Simulation summary

Formula, Case, Functional, Remark, Areal density of contacts from the film's O to the electrode's Mo [per nm²], Shortest length of contacts from the film's O to the electrode's Mo [Å], Mean length of contacts from the film's O to the electrode's Mo [Å], Areal density of contacts from the film's V to the electrode's Mo [per nm²], Shortest length of contacts from the film's V to the electrode's Mo [Å], Mean length of contacts from the film's V to the electrode's Mo [Å]
ferroelectric o-phase (Pca21) Hf₀.₅Zr₀.₅O₂ (001) layer between two grounded Mo (110) contacts, "8 cation planes thick, ordered alloy, bcc Mo strained to fit the film, abrupt single-domain model, polarization counted from cubic fluorite, with V in place of all the outermost cations and 1/2 O added for each outermost cation at its top interface, polarized toward the top interface, at the interface that the polarization points toward", r2SCAN+rVV10, not checked against measurements; the film reconstructed here, 22.7, 2.04, 2.15, 22.7, 2.61, 3.01